First-principles data

monoclinic O3S3Y4 in P2/m
functional: r2SCAN
lattice constant a: 6.583 Å
lattice constant b: 3.634 Å
lattice constant c: 7.943 Å
density: 4.435 g/cm³
mean distance to the nearest neighbour: 2.411 Å
β of the conventional cell: 100.0 °